Calculated properties

DFT (LDA) gives tetragonal BiOBr (P4/nmm) (+1.5% uniaxial strain along [100]) a conduction-band effective mass of 0.38 m_e.

DFT-PBEsol predicts that Th2Tl (I4/mcm) (remark: without LO-TO splitting) has a top zone-centre optical mode of 136 cm⁻¹.

PET-MAD-S 1.6 (machine-learned potential) gives InGaPSb (P3m1) a frequency of the lowest Γ-point optical mode (negative values denote imaginary frequencies) of 52.76 cm⁻¹.

revPBE+D3(BJ) gives rhombohedral Bi2Se3 (R-3m) a calculated band-gap energy of 0.21 eV. As measured, it has a band gap of 0.3 eV (298 K).

LAK gives Pb2ZrTiO6 (I4mm) (remark: doubtful) a conduction-band effective mass of 0.99 m_e.

DFT (LDA) gives a sheet of PbSnO2 a VBM depth below vacuum of 4.85 eV.

DFT-PBEsol predicts that Zr4Co2In5 (P2/m) has a shortest center-to-vertex distance in the In coordination polyhedron of 2.774 Å and a maximum distance from In to its first-shell neighbors of 3.305 Å.

rev-vdW-DF2 predicts that CuGaO2 (P4mm) has a ΔE_f of -0.88 eV/atom.

DFT-PBE gives ordered In0.75Al0.25N (Cmmm) a ρ_calc of 7.416 g/cm^3, an average nearest-neighbor distance of 2.209 Å, a cell parameter a of 6.465 Å, a unit-cell parameter b of 9.151 Å, a c-axis lattice parameter of 3.235 Å and an average of the 6 shortest interatomic distances from the In site of 2.328 Å.

DFT-PBEsol gives a sheet of ZrSe2 (+1.5% uniaxial strain in its plane, at right angles to a shortest lattice vector) (remark: without LO-TO splitting) a top zone-centre optical mode of 254 cm⁻¹.

DFT-PBE gives ordered Sc0.5Ga0.5N (P3m1) a conduction-band effective mass of 0.21 m_e.

MACE-MPA-0+D3(BJ) (machine-learned potential) predicts that zinc blende CdTe (ε = +1% along [111], all other strain components zero) has a strain energy of 0.675 meV/atom and a uniaxial stress (tension positive) of 0.603 GPa.

DFT-PBE predicts that Sr2AlNbO6 (P4/mmm) (remark: doubtful) has a conduction-band effective mass of 0.39 m_e.

MACE-MPA-0+D3(BJ) (machine-learned potential) predicts that ordered Mo0.5W0.5S2 (P-6m2) has a V/N of 17.9 A^3/atom.

PET-OMat-S (machine-learned potential) gives CuAl2-type Zr2Rh ((001) biaxial strain, ε_∥ = -2.25%, ε_⊥ = 0) a frequency of the lowest Γ-point optical mode (negative values denote imaginary frequencies) of 68.06 cm⁻¹.

RPBE predicts that ordered NiGe0.25Si0.75 (Pm) has a density of states within about 0.2 eV of the Fermi energy of 0.274 states/eV per atom.